DFT (r2SCAN) run on SrTa4O11 (P6322), (11-20) surface, ending in 2 O over half a plane of O, 2 Ta, TaO2 and 2 O, from the bulk band edges finished: ionisation energy = 8.09 eV
hybrid DFT (HSE06) run on ordered Bi2Se0.5S2.5 (1 1 -2) surface (C2/m, no. 12), top layer Bi2S2, then SeS, from the bulk band edges finished: ionisation energy = 5.38 eV
hybrid DFT (HSE06) run on Tb2Si2O7 (0 1 0) surface (P-1, no. 2), top layer O (out of 3 O), then O, 2 O (out of 3 O) and Si, from the bulk band edges (remark: 4f levels left out) finished: ionisation energy = 8.39 eV
r2SCAN+U run on RbMnF4·H2O (C2/c), (101) surface, ending in H (out of FH) over Rb, F (out of FH) and O, from the bulk band edges finished: ionisation energy = 5.43 eV
hybrid DFT (HSE06) run on K4P2O7 (10-10) surface (P63/mmc, no. 194), top layer a half-occupied layer of K, then 4 O, from the bulk band edges finished: ionisation energy = 5.12 eV
r2SCAN+rVV10 run on cotunnite (PbCl2) (Pnma), (100) surface, ending in Cl over Cl and Pb, from the bulk band edges finished: ionisation energy = 7.74 eV
r2SCAN+U run on Ca2AlMoO6 (0 0 1) surface (P21/c, no. 14), top layer a half-occupied layer of Ca2O2, then 2 O, from the bulk band edges finished: ionisation energy = 3.08 eV
DFT (r2SCAN) run on Ba3(PO4)2 (0001) surface (R-3m, no. 166), top layer Ba, then 3 O, from the bulk band edges finished: ionisation energy = 4.48 eV
r2SCAN+U run on NiNb2O6 (1 0 0) surface (P42/mnm, no. 136), top layer 3 O, then NiNb2, from the bulk band edges finished: ionisation energy = 8.13 eV
hybrid DFT (HSE06) run on half-Heusler ZrRhBi (1 1 0) surface, top layer ZrRhBi, then ZrRhBi, from the bulk band edges finished: ionisation energy = 4.21 eV
hybrid DFT (HSE06) run on LuCu2O4 (2 1 1) surface (I41/a, no. 88), top layer O, then LuO2, from the bulk band edges finished: ionisation energy = 6.60 eV
DFT (r2SCAN) run on LaIr3Si7 (R-3c), (11-23) surface, ending in Si over La, from the bulk band edges finished: ionisation energy = 3.31 eV
DFT (r2SCAN) run on Zn2MoO4(TeO3) (P21, no. 4), (0 0 1) facet, top layer Te, then O, from the bulk band edges finished: ionisation energy = 7.02 eV
r2SCAN+U run on BaCoTeO6 (C2), (001) surface, ending in half a plane of Ba over 3 O, from the bulk band edges finished: ionisation energy = 3.91 eV
hybrid DFT (HSE06) run on MnOF2 (P21/c), (100) surface, ending in half a plane of O over half a plane of O and F, from the bulk band edges finished: ionisation energy = 6.74 eV
hybrid DFT (HSE06) run on BaSiF6 (10-10) surface (R-3m, no. 166), top layer F (out of 3 F), then 2 F (out of 3 F) and BaSi, from the bulk band edges finished: ionisation energy = 10.52 eV
DFT (r2SCAN) run on Sr2MgMoO6 (1 0 1) surface (I4/m, no. 87), top layer a half-occupied layer of Mg, then O, from the bulk band edges finished: ionisation energy = 4.57 eV
hybrid DFT (HSE06) run on cubic perovskite CsSrF3 (1 0 0) surface, top layer CsF, then SrF2, from the bulk band edges finished: ionisation energy = 8.37 eV
r2SCAN+U+rVV10 run on CsNiCl3 (P63/mmc), (11-20) surface, ending in half a plane of CsNiCl over Cl, from the bulk band edges finished: ionisation energy = 6.17 eV
DFT (r2SCAN) run on La5Si3N9 (1 1 0) surface (Cmce, no. 64), top layer a half-occupied layer of La4N4, then La, from the bulk band edges finished: ionisation energy = 2.62 eV
r2SCAN+rVV10 run on HgCd2SeS2 (1 0 0) surface (Cmc21, no. 36), top layer HgSe, then CdS, from the bulk band edges finished: ionisation energy = 5.95 eV
hybrid DFT (HSE06) run on ZnGa2O4 (0 0 1) surface (Imma, no. 74), top layer a half-occupied layer of Ga2O4, then Ga, from the bulk band edges finished: ionisation energy = 9.50 eV
hybrid DFT (HSE06) run on AgCd2GaSe4 (I-42m), (001) surface, ending in half a plane of Cd over 2 Se, from the bulk band edges finished: ionisation energy = 5.81 eV
DFT (r2SCAN) run on BaBi2O6 (10-11) surface (P-31m, no. 162), top layer O, then O and Bi, from the bulk band edges finished: ionisation energy = 7.50 eV
hybrid DFT (HSE06) run on NbF4 (0 0 1) surface (I4/mmm, no. 139), top layer F, then NbF2, from the bulk band edges finished: ionisation energy = 7.34 eV
DFT (r2SCAN) run on BaCuSF (1 0 0) surface (P4/nmm, no. 129), top layer BaCuSF, then BaCuSF, from the bulk band edges finished: ionisation energy = 3.08 eV
r2SCAN+rVV10 run on UH12C8O6 (0 1 1) surface (P-1, no. 2), top layer H, then C and 2 H, from the bulk band edges finished: ionisation energy = 7.11 eV
hybrid DFT (HSE06) run on CsBrF (I4/mmm), (001) surface, ending in F over Cs, from the bulk band edges finished: ionisation energy = 6.16 eV
r2SCAN+rVV10 run on BiScS3 (P21/m), (001) surface, ending in S over Bi, from the bulk band edges finished: ionisation energy = 5.98 eV
hybrid DFT (HSE06) run on CsB9H14 (1 0 0) surface (P-1, no. 2), top layer H (out of CsH), then a half-occupied layer of H, a half-occupied layer of H, Cs (out of CsH) and B, from the bulk band edges finished: ionisation energy = 6.18 eV
DFT (r2SCAN) run on CuV3O8 (0 0 1) surface (P-1, no. 2), top layer a half-occupied layer of Cu, then O, from the bulk band edges finished: ionisation energy = 6.47 eV
r2SCAN+rVV10 run on Ba2P2S6 (0 1 0) surface (P21/c, no. 14), top layer a half-occupied layer of S, then a half-occupied layer of S and P, from the bulk band edges finished: ionisation energy = 6.42 eV